Au2YBa (No. 123) | GGA-PBEsol | in-plane ρ_0 × λ (⊥ c) 12.38 10⁻¹⁶ Ω m² | ρ × λ parallel to the c axis 12.49 10⁻¹⁶ Ω m² | Poisson's ratio (Voigt–Reuss–Hill average) 0.323 | isotropic aggregate V_P 3.019 km/s | polycrystalline shear wave velocity 1.545 km/s | elastic-constant Debye temperature T_D 174.1 K
TlMgNaF4 (No. 107) | r2SCAN meta-GGA | ΔE_f -3.0 eV per atom
ordered Zn0.5Cd0.5Ge0.5Si0.5As2 (No. 82) | GGA-PBEsol | ΔE_f -0.1 eV per atom
ordered Ga0.4Al0.6N (No. 139), external pressure of 8 GPa | PET-OMAD-S (machine-learned potential) | volume 8 Å3/atom